HSE run on Rh2O3(II)-type iron(III) oxide (space group Pbcn), Co_Fe, 1 in every 16 substituted (remark: doubtful: it includes the strain energy of another functional's geometry) finished: substitution energy = 1.0 eV
PET-OMat-S (machine-learned potential) run on Cr3Mn3Te8 (space group R-3m), S_Te (next to 3 Cr and 1 Mn), 1 in every 16 substituted finished: substitution energy = -0.6 eV
PET-OMat-S (machine-learned potential) run on dichromium triselenide (Cr2Se3) (space group P-31c), Co_Cr (site 2 of 3), 1 in every 16 substituted finished: substitution energy = 0.9 eV
GGA-PBEsol run on WSi4C5 (space group R3m), Sn_Si (site 4 of 4), 1 in every 16 substituted (remark: doubtful: the cells may differ in a second way, such as a distortion that only some of them made, so their differences needn't come from the stated change) finished: substitution energy = 2.8 eV
SevenNet-0 (machine-learned potential) run on RhSn2 (space group Fm-3m), Sb_Sn, 1 in every 16 substituted finished: substitution energy = 0.0 eV
r²SCAN run on Sc4SiS3 (space group I4/mmm), Se_S (site 1 of 2), 1 in every 12 substituted finished: substitution energy = 0.6 eV
SevenNet-l3i5 (machine-learned potential) run on Ca3GaN (space group Pm-3m), P substituting for N, 1 in 7 finished: substitution energy = 0.4 eV
r²SCAN run on Ba2AgZn3In4 (space group C222), Cd substituting for In (site 2 of 3), 1 in 12 finished: substitution energy = 0.3 eV
GGA-PBEsol run on Ti3NbN (space group R-3m), V substituting for Nb, 1 in 7 finished: substitution energy = 0.2 eV
r²SCAN run on Co2ZrSi2 (space group I4/mmm), Pt substituting for Co, 1 in 10 finished: substitution energy = -0.4 eV
r2SCAN+rVV10 run on MgLa2CoC (space group P4/mmm), P substituting for C, 1 in 6 finished: substitution energy = -1.6 eV
PET-OMat-S (machine-learned potential) run on HfTaNb (space group P3m1), Ti_Nb, 1 in every 9 substituted finished: substitution energy = 0.1 eV
r2SCAN+D3(BJ) run on In2SeS (space group P3m1), Te substituting for Se (site 2 of 3), 1 in 9 finished: substitution energy = 0.6 eV
HSE run on Ruddlesden-Popper Ba2ZrO4, Sc_Ba, 1 in every 10 substituted (remark: doubtful: it includes the strain energy of another functional's geometry) finished: substitution energy = 1.8 eV
GGA-PBEsol run on Zr2CrIr2CuAl2 (space group P-4m2), Mn_Ir (site 2 of 2), 1 in every 8 substituted finished: substitution energy = 1.6 eV
MS1 run on Ca2MgO3 (space group Immm), S_O (site 2 of 2), 1 in every 15 substituted (remark: doubtful: it includes the strain energy of another functional's geometry) finished: substitution energy = 3.0 eV
GGA-PBEsol run on D019 Ti3Sn (space group P63/mmc), Ta_Sn, 1 in every 6 substituted finished: substitution energy = 1.9 eV
PET-OMat-S (machine-learned potential) run on Mg2LaPt2 (space group I4/mmm), Au_Pt, 1 in every 10 substituted finished: substitution energy = 0.6 eV
GGA-PBEsol run on L12 TaRh3 (space group Pm-3m), In substituting for Ta, 1 in 8 (remark: doubtful) finished: substitution energy = 1.7 eV
SevenNet-l3i5 (machine-learned potential) run on gadolinium pyrogermanate (Gd2Ge2O7) (space group C2/m), S_O (site 3 of 3), 1 in every 21 substituted finished: substitution energy = 2.7 eV
BEEF-vdW run on RbK2TlCl4 (space group P2/m), Br_Cl (next to 3 K, 1 Rb and 2 Tl), 1 in every 16 substituted (remark: doubtful: it includes the strain energy of another functional's geometry) finished: substitution energy = 0.3 eV
GGA-PBEsol run on InGaS3 (space group P61), Nb substituting for In, 1 in 6 finished: substitution energy = 0.3 eV
r²SCAN run on GeHfO3 (space group R3m), Zr_Hf, 1 in every 9 substituted (remark: doubtful: it includes the strain energy of another functional's geometry) finished: substitution energy = 0.4 eV
GGA-PBEsol run on Hf2Ti3Al2C3 (space group R-3m), Ta_Ti (3-fold site), 1 in every 12 substituted finished: substitution energy = 0.1 eV